Computed values

Ba3Hf2O7 (I4/mmm), -1.5% biaxial strain in the (100) plane by DFT-r2SCAN -> total energy per atom referenced to zero strain 6.773 meV atom⁻¹, direction-averaged in-plane stress σip (positive for tension) -4.731 GPa
InGa2P3 (Cmc21), -1.2% biaxial strain in the (100) plane by GFN1-xTB (tight binding) -> total energy per atom referenced to zero strain 3.012 meV atom⁻¹, direction-averaged in-plane stress σip (positive for tension) -1.724 GPa